BeHgGeSe<sub>4</sub> (I-4), neutral Hg vacancy (V<sub>Hg</sub>), periodic cell with 35 atoms by DFT-PBEsol (remark: doubtful: the moment doesn't fit the electron count, so bands are partly filled on this k-mesh) => M<sub>tot</sub> per cell 1.102 μB, max. atomic spin moment m<sub>s</sub> 0.105 μB
Ba<sub>3</sub>Cr<sub>2</sub>S<sub>6</sub> (R-3c), neutral Ba vacancy (V<sub>Ba</sub>), periodic cell with 44 atoms by DFT-PBEsol (remark: not the ground state) => M<sub>tot</sub> per cell 22 μB, max. atomic spin moment m<sub>s</sub> 2.616 μB
ScBi<sub>3</sub>S<sub>6</sub> (R-3), S-site As (As<sub>S</sub>) (site 2 of 2), on 1 of 24 sublattice sites by DFT-r2SCAN => M<sub>tot</sub> per cell 1 μB, max. atomic spin moment m<sub>s</sub> 0.402 μB
tetragonal Bi<sub>2</sub>MgO<sub>6</sub> (P4<sub>2</sub>/mnm, #136), Ir on the Bi site, 1 out of 8 by vdW-DF2 (remark: doubtful: the moment doesn't fit the electron count, so bands are partly filled on this k-mesh) => M<sub>tot</sub> per cell 1.816 μB, max. atomic spin moment m<sub>s</sub> 0.833 μB
ordered In<sub>0.6</sub>Ga<sub>0.4</sub>P<sub>0.8</sub>As<sub>0.2</sub> (I-4m2), As-site Si (Si<sub>As</sub>), on 1 of 5 sublattice sites by DFT-PBEsol (remark: doubtful) => M<sub>tot</sub> per cell 0.500 μB, max. atomic spin moment m<sub>s</sub> 0.078 μB
orthorhombic CuGeO3 (Pmma), S substituting for O (3-fold site), 1 in 18 by LDA+U (remark: not the ground state; doubtful) => M<sub>tot</sub> per cell 0.000 μB, max. atomic spin moment m<sub>s</sub> 0.701 μB
ceria (ceric oxide), O-site C (C<sub>O</sub>), 6.25% C substitution by DFT-PBEsol => M<sub>tot</sub> per cell 2 μB
CuGaSiO4 (I212121), Sb_Si, substituted fraction x = 1/4 by DFT-r2SCAN => M<sub>tot</sub> per cell 1 μB, max. atomic spin moment m<sub>s</sub> 0.409 μB
ordered CdSe<sub>0.75</sub>Te<sub>0.25</sub> (Pc), Te-site Bi (Bi<sub>Te</sub>), on 1 of 4 sublattice sites by MS1 (remark: doubtful: the moment doesn't fit the electron count, so bands are partly filled on this k-mesh) => M<sub>tot</sub> per cell 0.804 μB, max. atomic spin moment m<sub>s</sub> 0.201 μB
MgZnS2 (P-4m2), neutral Zn vacancy, under +1.5% of biaxial strain in the (001) plane, 32-atom cell by DFT (LDA) (remark: doubtful: the moment doesn't fit the electron count, so bands are partly filled on this k-mesh) => M<sub>tot</sub> per cell 0.948 μB, max. atomic spin moment m<sub>s</sub> 0.182 μB
zinc tin antimonide (ZnSnSb<sub>2</sub>) (I-42d), Zn-site Ta (Ta<sub>Zn</sub>), on 1 of 8 sublattice sites by HSEsol (remark: doubtful) => M<sub>tot</sub> per cell 1 μB
CsNa<sub>2</sub>SbSe<sub>4</sub> (I-42m), Se-site P (P<sub>Se</sub>), on 1 of 16 sublattice sites by HLE16 => M<sub>tot</sub> per cell 0.998 μB, max. atomic spin moment m<sub>s</sub> 0.466 μB
CuAsSe<sub>2</sub> (Pnma), Cu-site Mn (Mn<sub>Cu</sub>), 6.25% Mn substitution by r2SCAN+rVV10 (remark: doubtful: the moment doesn't fit the electron count, so bands are partly filled on this k-mesh) => M<sub>tot</sub> per cell 5 μB, max. atomic spin moment m<sub>s</sub> 4.292 μB
TeO3 (R-3c), Rh substituting for Te, 1 in 8 by mBJ => M<sub>tot</sub> per cell 3 μB, max. atomic spin moment m<sub>s</sub> 1.006 μB
HfGe<sub>2</sub>SiO<sub>8</sub> (Pm), neutral Si vacancy (V<sub>Si</sub>), periodic cell with 48 atoms by DFT-PBEsol (remark: doubtful: the moment doesn't fit the electron count, so bands are partly filled on this k-mesh) => M<sub>tot</sub> per cell 3.858 μB, max. atomic spin moment m<sub>s</sub> 0.514 μB
Rb<sub>2</sub>KMnF<sub>6</sub> (I4/m), F-site O (O<sub>F</sub>) (4-fold site), on 1 of 18 sublattice sites by r2SCAN+rVV10 => M<sub>tot</sub> per cell 11 μB, max. atomic spin moment m<sub>s</sub> 3.435 μB